Simulation summary

Crystal  Symmetry  Case  Functional  Result
OSe3Sr4  Pmmm, No. 47  -  LDA  theoretical minimum direct energy gap 1.733 eV
C4N4PtZn  P42/mcm, No. 132  -  r²SCAN+rVV10  theoretical minimum direct energy gap 4.446 eV
InNO2Zn2  Cmc21, No. 36  -  r²SCAN-L  theoretical minimum direct energy gap 0.422 eV
ordered Rb0.5Cs0.5YSe2  P-6m2, No. 187  -  HSE06  theoretical minimum direct energy gap 3.591 eV
silver aluminium oxide (AgAlO2)  I-42d, No. 122  -  WC  theoretical minimum direct energy gap 0.867 eV
Br5In3Na2  C2/m, No. 12  -  GW (G₀W₀@r²SCAN)  theoretical minimum direct energy gap 3.271 eV
CsLiSe  P-6m2, No. 187  -  HSE12  theoretical minimum direct energy gap 3.418 eV
AgAsCaS4  I-4, No. 82  -  BEEF-vdW  theoretical minimum direct energy gap 1.862 eV
Ba2PtH4  I4/mmm  -  HSE06  theoretical minimum direct energy gap 2.534 eV; hole eff. mass (directional harmonic avg.) 0.998 m₀
Sc2InAlN4  R3m  +1.5% biaxial strain in the (0001) plane  HSE06  theoretical minimum direct energy gap 2.892 eV
K3Nb2O8Y  P-3m1, No. 164  -  r²SCAN+D3(BJ)-ATM  theoretical minimum direct energy gap 4.939 eV
CCa2I2N2  C2/m, No. 12  -  PBE0  theoretical minimum direct energy gap 5.826 eV